Simulation summary

gas-phase dissociative electron attachment e⁻ + SiMe3(NH2) → SiMe3⁻ + NH2 / ωB97M-V//ωB97X-D3(BJ) (remark: not checked against measurements) / thermochemical threshold E$_{th}$(0 K): 3.80 eV
gas-phase ion-pair formation e⁻ + GaMe2(OSiH3) → GaMe2⁺ + SiH3O⁻ + e⁻ / ωB97M-V//ωB97X-D3(BJ) (remark: not checked against measurements) / thermochemical threshold E$_{th}$(0 K): 7.60 eV
the gas-phase dissociative electron attachment e⁻ + Sn(O)Me → SnMe + O⁻ / r²SCAN-D4//ωB97X-D3(BJ) (remark: not checked against measurements) / thermochemical threshold E$_{th}$(0 K): 2.46 eV
reaction IrI(CO)₃(g) + e⁻ → Ir(CO)₃⁻(g) + I(g) / r²SCAN-D4//ωB97X-D3(BJ) (remark: not checked against measurements) / thermochemical threshold E$_{th}$(0 K): 0.20 eV
the gas-phase dissociative electron attachment e⁻ + PO2(OH) → PO2⁻ + OH / ωB97M-V//ωB97X-D3(BJ) (remark: not checked against measurements) / thermochemical threshold E$_{th}$(0 K): 1.11 eV
the gas-phase dissociative ionization e⁻ + GeH(OMe)3 → Ge(OMe)3⁺ + H + 2 e⁻ / r²SCAN-D4//ωB97X-D3(BJ) (remark: not checked against measurements) / thermochemical threshold E$_{th}$(0 K): 10.46 eV
gas-phase ion-pair formation e⁻ + RhCp(CO)(N2) → RhCp(N2)⁻ + CO⁺ + e⁻ / B2GP-PLYP-D3(BJ)//ωB97X-D3(BJ) (remark: not checked against measurements) / thermochemical threshold E$_{th}$(0 K): 15.19 eV
the gas-phase dissociative electron attachment e⁻ + CuClBr → CuBr + Cl⁻ / CCSD(T)//ωB97X-D3(BJ) (remark: not checked against measurements) / thermochemical threshold E$_{th}$(0 K): -1.06 eV